First-principles data

| formula | space group | case | theory | remark | surface energy γ [J/m2] |
|---|---|---|---|---|---|
| rhombohedral B36PtSc8Ti9 | R-3m | (10-14) face | r²SCAN | - | 3.10 |
| orthorhombic Al2Cu3La | Cmmm | (201) face | r²SCAN | - | 1.37 |
| tetragonal FePt2 | I4/mmm | (101) face | r²SCAN | - | 2.10 |
| VFe3Al2 | P-3m1 | (10-13) surface | r²SCAN | - | 2.29 |
| monoclinic Si6O11(C4H10N2)(OH)2 | C2/c | (201) face | r²SCAN | perhaps lowered by a distortion | 1.20 |
| A15 SbV3 | Pm-3n | (100) face | r²SCAN | - | 2.23 |
| orthorhombic Cu2S3Si | Cmc2_1 | (010) face | r²SCAN | - | 0.40 |
| orthorhombic KNbO3 | - | (100) face | r²SCAN | - | 0.92 |
| hexagonal BiTe3Zr4 | P-6m2 | (11-22) face | r2SCAN+D4 | - | 1.18 |
| tetragonal BaCu2O2 | I4_1/amd | (110) face | r2SCAN+rVV10 | - | 0.97 |
| tetragonal Cd7Hg16Mg8S32Sn | I-42m | (001) face | r²SCAN | - | 0.42 |
| InGa7Se20 | Cm | (001) surface | r2SCAN+rVV10 | - | 0.24 |
| hexagonal Ni2S6Ta9 | P-62m | (10-10) face, spin polarization neglected | r²SCAN | - | 1.24 |
| tetragonal As16Cd4CrIn7Sn4 | I-4 | (114) face | r²SCAN | - | 0.58 |
| Zr6C2O | Pnnm | (102) surface | r²SCAN | - | 2.11 |
| hexagonal MgNSc2 | P6_3/mmc | (0001) face | LDA | - | 1.10 |